First-principles data

Q: What does PBEsol on HSE06 geometries give for N on O's site next to a vacancy of O in wurtzite ZnO [P63mc] (charge +2, spin 1/2, about Cs symmetry, nucleus: Zn with 3 O at 1.95 to 1.97 Å and 1 N at 2.06 Å, 2.06 Å from the atom with the most spin, mean of 2 alike) (remark: the isotropic part lacks core polarization)?
A: The isotropic hyperfine coupling constant of ⁶⁷Zn is -4.90 MHz and the axial component (A∥ − A_iso)/2 of the ⁶⁷Zn hyperfine tensor is 6.77 MHz.